Relaxed structures from a DFT study of these cases:
- interstitial P in Pt (Fm-3m)
- a neutral Pt vacancy in Pt (Fm-3m)
- P trapped at a vacancy in Pt (Fm-3m)
- P migration by the interstitial mechanism in Pt (Fm-3m)

They can include metastable forms, forms that only their symmetry keeps from distorting, and reference structures, such as a clean host or a free molecule. Many lattices were held, and may come from another functional. Learned potentials proposed many of the starting structures, and made any amorphous part.

A supercell (1 P and 108 Pt atoms), relaxed in r2SCAN:
109
Lattice="0 0 11.8328 11.8328 0 0 0 11.8328 0" pbc="T T T"
P 1.972 1.973 1.972
Pt 4.173 1.972 1.973
Pt 7.888 1.972 1.973
Pt 11.605 1.972 1.973
Pt 5.965 3.99 1.973
Pt 9.812 3.991 1.973
Pt 1.973 4.173 1.974
Pt 7.889 5.945 1.972
Pt 3.991 5.965 1.973
Pt 11.788 5.965 1.973
Pt 1.973 7.888 1.973
Pt 5.946 7.889 1.972
Pt 9.832 7.888 1.972
Pt 3.99 9.813 1.973
Pt 7.889 9.832 1.972
Pt 11.788 9.812 1.972
Pt 1.972 11.605 1.973
Pt 5.965 11.787 1.972
Pt 9.812 11.788 1.973
Pt 5.965 1.972 3.991
Pt 9.812 1.973 3.991
Pt 3.964 3.964 3.964
Pt 7.889 3.96 3.96
Pt 11.814 3.964 3.964
Pt 5.927 5.927 3.958
Pt 9.852 5.926 3.958
Pt 1.973 5.966 3.991
Pt 3.96 7.89 3.96
Pt 7.889 7.889 3.966
Pt 11.818 7.889 3.96
Pt 1.972 9.812 3.991
Pt 5.927 9.852 3.957
Pt 9.852 9.852 3.958
Pt 3.963 11.813 3.964
Pt 7.889 11.818 3.959
Pt 11.814 11.814 3.964
Pt 1.972 1.972 4.173
Pt 7.889 1.973 5.946
Pt 5.927 3.958 5.926
Pt 9.852 3.958 5.926
Pt 3.959 5.927 5.926
Pt 7.889 5.925 5.925
Pt 11.821 5.926 5.926
Pt 1.973 7.889 5.946
Pt 5.925 7.89 5.925
Pt 9.853 7.889 5.925
Pt 3.958 9.852 5.926
Pt 7.889 9.853 5.925
Pt 11.82 9.851 5.927
Pt 5.926 11.82 5.926
Pt 9.852 11.82 5.927
Pt 3.991 1.972 5.965
Pt 11.787 1.973 5.965
Pt 1.973 3.991 5.965
Pt 1.972 11.787 5.965
Pt 1.973 1.973 7.887
Pt 5.946 1.972 7.888
Pt 9.832 1.973 7.889
Pt 3.961 3.959 7.888
Pt 7.888 3.967 7.889
Pt 11.819 3.96 7.888
Pt 1.974 5.946 7.889
Pt 5.925 5.925 7.89
Pt 9.854 5.924 7.89
Pt 3.967 7.889 7.889
Pt 7.889 7.889 7.89
Pt 11.812 7.888 7.89
Pt 1.972 9.832 7.889
Pt 5.925 9.854 7.89
Pt 9.854 9.854 7.89
Pt 3.959 11.818 7.889
Pt 7.889 11.812 7.889
Pt 11.818 11.819 7.889
Pt 3.99 1.972 9.812
Pt 7.888 1.973 9.832
Pt 11.788 1.973 9.812
Pt 1.974 3.99 9.812
Pt 1.973 7.888 9.832
Pt 1.972 11.788 9.812
Pt 5.925 3.957 9.853
Pt 9.853 3.957 9.852
Pt 3.958 5.926 9.853
Pt 7.889 5.924 9.854
Pt 11.821 5.925 9.852
Pt 5.924 7.889 9.854
Pt 9.854 7.888 9.854
Pt 3.957 9.853 9.852
Pt 7.889 9.854 9.854
Pt 11.821 9.852 9.852
Pt 5.926 11.821 9.852
Pt 9.853 11.821 9.852
Pt 1.972 1.972 11.605
Pt 5.964 1.972 11.788
Pt 9.813 1.973 11.788
Pt 3.963 3.963 11.815
Pt 7.889 3.959 11.818
Pt 11.815 3.963 11.815
Pt 5.925 5.925 11.821
Pt 9.852 5.925 11.82
Pt 1.973 5.964 11.788
Pt 3.959 7.889 11.818
Pt 7.889 7.889 11.811
Pt 11.819 7.889 11.818
Pt 1.972 9.813 11.788
Pt 5.926 9.852 11.82
Pt 9.853 9.852 11.82
Pt 3.963 11.814 11.814
Pt 7.889 11.819 11.818
Pt 11.814 11.815 11.814

A supercell (1 P and 107 Pt atoms), relaxed in r2SCAN:
108
Lattice="0 0 11.8328 11.8328 0 0 0 11.8328 0" pbc="T T T"
Pt 3.979 0.01 0
Pt 7.889 0.018 0
Pt 1.948 2.001 0
Pt 5.923 1.988 0
Pt 9.881 1.96 0.001
Pt 7.886 3.947 0
Pt 11.817 3.949 0.001
Pt 3.966 3.954 0
Pt 1.984 5.902 0
Pt 5.949 5.882 0
Pt 9.843 5.909 0
Pt 4.004 7.83 0
Pt 11.824 7.845 0
Pt 7.878 7.867 -0.001
Pt 2.075 9.755 0.001
Pt 5.93 9.853 -0.001
Pt 9.838 9.882 0
P 0.44 11.35 0
Pt 1.931 0.018 1.899
Pt 9.862 0.023 1.949
Pt 11.815 9.89 1.907
Pt 5.921 0.009 1.978
Pt 3.932 1.971 1.967
Pt 7.897 1.971 1.975
Pt 11.812 1.978 1.953
Pt 1.963 3.945 1.972
Pt 5.923 3.932 1.993
Pt 9.861 3.939 1.977
Pt 3.959 5.9 1.985
Pt 7.898 5.909 1.993
Pt 11.824 5.911 1.982
Pt 1.983 7.861 1.979
Pt 5.933 7.877 1.984
Pt 9.86 7.897 1.968
Pt 3.969 9.853 1.977
Pt 7.89 9.872 1.969
Pt 11.825 0.008 3.927
Pt 1.955 1.964 3.928
Pt 5.906 1.968 3.949
Pt 9.866 1.966 3.942
Pt 3.936 3.935 3.95
Pt 1.974 5.919 3.947
Pt 0.002 7.9 3.939
Pt 3.944 7.892 3.95
Pt 7.896 7.899 3.95
Pt 1.96 9.873 3.916
Pt 5.915 9.863 3.946
Pt 9.867 9.878 3.928
Pt 3.93 11.83 3.936
Pt 7.876 0.002 3.959
Pt 7.893 3.938 3.955
Pt 11.831 3.959 3.962
Pt 5.92 5.913 3.958
Pt 9.861 5.927 3.951
Pt 5.908 0.001 5.917
Pt 9.858 0 5.916
Pt 0 1.975 5.916
Pt 3.923 1.96 5.916
Pt 7.891 1.971 5.917
Pt 1.975 3.942 5.916
Pt 5.91 3.935 5.917
Pt 9.858 3.941 5.917
Pt -0.001 5.924 5.916
Pt 3.94 5.92 5.917
Pt 7.894 5.923 5.917
Pt 1.967 7.904 5.916
Pt 5.914 7.896 5.917
Pt 9.87 7.91 5.916
Pt 0.001 9.872 5.916
Pt 3.929 9.868 5.917
Pt 7.891 9.861 5.917
Pt 1.959 11.831 5.916
Pt 7.877 0.002 7.875
Pt 11.825 0.008 7.905
Pt 1.954 1.965 7.904
Pt 5.906 1.968 7.885
Pt 9.868 1.966 7.891
Pt 3.935 3.935 7.883
Pt 7.893 3.937 7.878
Pt 11.832 3.959 7.87
Pt 1.973 5.918 7.885
Pt 5.92 5.912 7.876
Pt 9.861 5.926 7.882
Pt 0.002 7.899 7.893
Pt 3.944 7.892 7.884
Pt 7.896 7.899 7.884
Pt 1.96 9.873 7.917
Pt 5.915 9.864 7.888
Pt 9.868 9.879 7.905
Pt 3.929 11.831 7.897
Pt 5.923 3.931 9.84
Pt 3.959 5.899 9.847
Pt 7.899 5.909 9.84
Pt 5.934 7.877 9.848
Pt 1.931 0.019 9.935
Pt 5.921 0.01 9.855
Pt 9.864 0.023 9.885
Pt 3.931 1.97 9.866
Pt 7.898 1.971 9.858
Pt 11.812 1.979 9.88
Pt 1.963 3.945 9.862
Pt 9.862 3.938 9.856
Pt 11.825 5.911 9.851
Pt 1.983 7.861 9.854
Pt 9.86 7.897 9.865
Pt 3.969 9.854 9.855
Pt 7.891 9.873 9.864
Pt 11.816 9.889 9.926
